DFT results

formula  space group  case  functional  remark  result
Sn5S9Se  P3m1  In substituting for Sn (site 5 of 5), 1 in 15  rVV10  -  theoretical max. energy gap near EF 0.602 eV; theoretical E_LUMO − E_HOMO 0.000 eV
TaB2  I41/amd, No. 141  (100)-oriented surface, 7.9 Å slab  HSE06 hybrid DFT  doubtful: it includes the strain energy of another functional's geometry  surface energy σ 2.61 J m⁻²
ScNi2  Fd-3m  Y substituting for Sc, 1 in 8  r2SCAN meta-GGA  -  substitution energy 0.39 eV
SnFe5  P-3m1, No. 164  (10-10)-oriented surface, 3.5 Å slab  DFT-LDA  -  electronic DOS in a window of about ±0.2 eV centered on the Fermi energy 0.972 states/eV per atom; largest on-site spin moment 2.727 Bohr magnetons
Al3MoTi2  -  film with its surfaces parallel to the (100) planes, slab thickness of about 8 Å, indexed in the ordered cell, Al atoms nearest the surface replaced with Ga  HSE06 hybrid DFT  -  electronic DOS in a window of about ±0.2 eV centered on the Fermi energy 0.334 states/eV per atom
ordered W0.2Mo0.8S2  Cm, No. 8  -  PET-OMat-S+D3(BJ) (machine-learned potential)  -  formation energy from the elements -1.00 eV/atom
AlB2N3  -  point defect O_N in a sheet, 16.7% O doping  HISS  doubtful  electron affinity 2.42 eV
InRh2Ta2  I4/mmm, No. 139  (001)-oriented surface, 8.4 Å slab  DFT (PBEsol)  -  surface energy σ 3.75 J m⁻²